r²SCAN predicts that cubic Nb₆FeRh(111) [Pm3̄] has a surface energy γ of 2.65 J m⁻². r²SCAN gives tetragonal AgCd₂AlSe₄(001) [I4̄2m] a surface energy γ of 0.43 J m⁻². r²SCAN gives C15 PrPt₂(111) a surface energy γ of 1.49 J m⁻². r²SCAN gives rhombohedral Zr₂Mn₃Ir(022̄1) [R3̄m] a surface energy γ of 2.00 J m⁻². r²SCAN predicts that the (201) surface of Ti3NbC4 [Cmmm] has a surface energy γ of 1.64 J m⁻². r²SCAN predicts that orthorhombic La₄Au₃Ge(001) [Pmm2] has a surface energy γ of 0.71 J m⁻². r2SCAN+rVV10 predicts that cubic PtSnSe(210) [P2₁3] has a surface energy γ of 1.27 J m⁻². r2SCAN+rVV10 gives hexagonal InMo₃Te₃(123̄0) [P6₃/m] a surface energy γ of 0.30 J m⁻².